Simulation summary

Q: What does r2SCAN molecular dynamics give for one impact of a neutral 25 eV Ar atom on pristine (-111) facet of m-HfO2 (incident at 30° from the normal, on a line that passes 1.97 Å from O 1.0 Å below the top and 0.48 Å from Hf 1.5 Å below the top, slab at 0 K) (remark: not checked against measurements; one trajectory, not a mean)?
A: The final number of broken substrate bonds is 0.00.

Task: estimate the r2SCAN molecular dynamics result for one impact of a neutral 25 eV Ar atom on α-cristobalite SiO2(101) bearing 4.9 single silanols per nm² plus 4.9 added HCl per nm² (incident along the normal, on a line that passes 1.69 Å from H 0.7 Å above the top and 1.79 Å from O at the top, slab at 0 K) (remark: not checked against measurements; a longer run might end differently; one trajectory, not a mean).
Answer: number of bonds of the slab remaining broken among retained atoms, after relaxation 0.00